| Compound | Symmetry | Case | Theory | Remark | Result |
|---|---|---|---|---|---|
| AlSb | F-43m | Zn on Al's site at the intrinsic stacking fault on (111), charge -1 | r2SCAN (VASP) | - | zinc Bader net charge at the nearest site to the fault plane 0.3 e; minimum Zn–Sb separation for the site nearest the fault plane 2.641 Å; distance of the Zn atom from its nominal position when occupying the site nearest the fault plane 0.00 Å; net atomic charge of Zn from Bader analysis, far from the fault 0.3 e; shortest Zn–Sb bond length far from the fault 2.635 Å; Zn off-site displacement (far from the fault plane) 0.00 Å |
| amorphous In-Ga-O with In:Ga = 3:1 | - | O atom (bonded to 4 In at 2.11 to 2.60 Å), melt-quench model no. 2, without defects | r2SCAN with semicore states | such values missed their lab check; a learned potential made the glass | ¹⁷O quadrupole coupling C_Q (eQV_zz/h) 2.57 MHz |
| gas-phase dissociative ionization e⁻ + GeMe2(tBu) → GeMe(tBu) + CH3⁺ + 2 e⁻ | - | - | B2GP-PLYP-D3(BJ)//ωB97X-D3(BJ) | not checked against measurements | thermodynamic threshold (T = 0 K) 11.90 eV |
| Ge-doped GaN (P63mc, 6.25% of N sites substituted, 2.7×10²¹ cm⁻³) | - | periodic dopants in charge state q = 0, undoped lattice parameters from r2SCAN, w/o SOC | r2SCAN | not checked against measurements | band velocity relative to the undoped band's (corrected for the array's band folding, valence band, at the level that one hole per dopant would reach) 0.97; unfolded VB spectral weight retention at the one-hole-per-dopant level 55 %; share of the band on Ge (valence band, at the level that one hole per dopant would reach) 0.2 %; share of the band on the replaced atom before doping (valence band, at the level that one hole per dopant would reach) 4.8 % |
| surface reaction SiOC(CH3)(CHC(CH3)(O))(ads) → acac(ads) + Si(ads) on Ir(211) | - | acac: acetylacetonate | rev-vdW-DF2 | this method missed its lab check; a much lower path may exist; an earlier saddle may be higher; no saddle, and the path may rise further | E_max(proposed path) − E(adsorbed reactant) 1.31 eV |
| graphite(0001) | - | one impact of a neutral 14 eV Ar atom, incident at 60° from the normal, on a line that passes 1.38 Å from C at the top and 1.31 Å from C at the top, slab at 0 K | RPBE molecular dynamics | not checked against measurements; the slab relaxed to another structure in this functional; one trajectory, not a mean | Ar projectile depth at deepest penetration (from the topmost host atom, positive downward) -1.92 Å; greatest recoil energy of any of the slab's atoms 0.63 eV |
| hydrogenated amorphous SiCN with 39 atomic percent hydrogen (simulated as Si36N22C28H54) | - | one CH4 molecule, deepest energy well in a single cell, centered 2.66 Å from the closest atom of the undisturbed matrix, with a closest H–H contact of 2.36 Å | r2SCAN on r2SCAN+rVV10 geometries | not checked against measurements; the glass is a bond-switching model | solution energy (relative to the free gas, negative if bound) -0.05 eV |
| the first intermediate in the aqueous cleavage of the Si-O bond of SiF3-OGe(OH)3 (a cluster model of SiGe's oxide) by acid hydrolysis with H3O⁺ | - | 3 further explicit waters, etchant at 1 mol/L, associative path; at this point: adduct | ωB97M-V/SMD//B3LYP-D4 | - | Si(central)–O(leaving) Wiberg index 0.72; net atomic charge of the silicon centre from intrinsic atomic orbitals 2.04 e; IAO charge on the leaving O -0.98 e |
| zinc-blende indium phosphide | - | phosphorus–indium divacancy, charge -1, spin 1/2, about C3v symmetry, nucleus: P with 4 In at 2.56 Å, 6.32 Å from the atom with the most spin, mean of 6 alike | PBEsol on HSE06 geometries | this charge is never the stable one; the isotropic part lacks core polarization; in a test radical the isotropic part was over 25% off the all-electron value | isotropic ³¹P hyperfine coupling constant 12.5 MHz; b(³¹P) (A∥ = a + 2b) 2.40 MHz |
| clean GaAs(001)-c(4×4)β | - | reaction Ga(CH3)3(g) → Ga(CH3)2* + CH3* (dissociative adsorption) at the two atoms of one dimer (bare As and bare As), the dimer is the middle one of its block, 1.28 nm² cell | transition-state theory on HSE06-D3(BJ)//r2SCAN+rVV10 | r2SCAN+rVV10 missed its lab check on barriers | log₁₀ of the rate of crossing the barrier from the gas, per free site, in s⁻¹, at p = 1 Torr and T = 400 °C -5.3; log₁₀ of the rate of crossing the barrier from the gas, per free site, in s⁻¹, at p = 1 Torr and T = 550 °C -4.2; log₁₀ of the rate of crossing the barrier from the gas, per free site, in s⁻¹, at p = 1 Torr and T = 700 °C -3.5; log₁₀ of the first-order rate constant for reaction from the adsorbed state, in s⁻¹, at 400 °C 2.0; log₁₀ of the first-order rate constant for reaction from the adsorbed state, in s⁻¹, at 550 °C 3.9; log₁₀ of the first-order rate constant for reaction from the adsorbed state, in s⁻¹, at 700 °C 5.2 |
| e + CF3SF5 → F + SF5CF2+ + 2e (dissociative ionization, gas phase) | - | parent molecule: trifluoromethylsulfur pentafluoride | ωB97M-V//ωB97X-D3(BJ) | not checked against measurements | thermodynamic threshold (T = 0 K) 14.24 eV |
| wurtzite aluminum nitride | - | arsenic substituting for aluminum, charge +1, spin 1/2, about Cs symmetry, nucleus: N with 1 As at 1.92 Å and 3 Al at 1.93 to 1.95 Å, 3.19 Å from the atom with the most spin | HSE06 | this charge is never the stable one | integrated p spin density inside the atomic PAW sphere 0.049 electrons |
| the bcc W(110) / fcc Ir(111) junction | - | listed from the bottom up, matched at 14:15 surface cells, strained by up to 1.4%, each crystal's close-packed rows turned from the last one's by 11° | PBEsol | the same calculation in r2SCAN missed its lab check; an idealized interface | work of adhesion between bottom W and top Ir 5.75 J/m2 |
| α-quartz silica | - | rhenium substituting for silicon, charge -1, spin 2, about C2 symmetry, nucleus: Si with 4 O at 1.58 to 1.63 Å, 3.18 Å from the atom with the most spin, mean of 2 alike | r2SCAN on HSE06 geometries | the ground state is unsure; the isotropic part lacks core polarization | ²⁹Si a_iso -6.95 MHz; ²⁹Si anisotropic hyperfine parameter b (with A∥ = a + 2b) -0.71 MHz |
| non-crystalline In–Ga–Zn oxide with [In]:[Ga]:[Zn] = 10:1:1 | - | O vacancy (charge +1; the missing O was bonded to 3 In and 1 Ga; nearest metals Ga at 1.9 Å, In at 2.3 Å, In at 2.5 Å, In at 2.8 Å and In at 3.5 Å) | HSE06 | not checked against measurements; a learned potential made the glass | energy relative to the average of the two neighboring charge states (positive if this form is never stable) 1.02 eV |
| amorphous In-Ga-Zn oxide (In:Ga:Zn = 1:1:2) | - | Zn atom (bonded to 4 O; 2.87 Å from the defect) at an O vacancy holding one H (charge -1; as H on metal; the missing O was bonded to 1 In and 2 Zn; nearest metals Zn at 1.9 Å, Zn at 2.3 Å, Zn at 2.9 Å, In at 2.9 Å and Zn at 3.3 Å) | r2SCAN | not checked against measurements; a learned potential made the glass; it may ionize in a larger cell; metals trap two of the electrons, and in HSE06 such forms are almost never as stable as charge +1; includes a lasting rearrangement of the glass; without the cell's charged background, about 0.2 eV higher per unit of positive charge; with the core hole its sign may differ | Zn 1s binding energy shift without final-state effects, relative to the Zn average in the defect-free film 0.29 eV; initial-state Zn 1s core-level shift (CLS) from the same atom's binding energy in the pristine structure 0.42 eV |